rhombohedral Cu3 K2 Rb1 Sb2 (space group R-3m) / r2SCAN / harmonic average of the effective mass of holes over crystal directions: 0.647 m_e / G<sub>Hill</sub>: 11.61 GPa / isotropic Young's modulus in the Voigt–Reuss–Hill (VRH) scheme: 29.64 GPa / elastic constant C<sub>11</sub>: 36.19 GPa / elastic constant C<sub>12</sub>: 13.43 GPa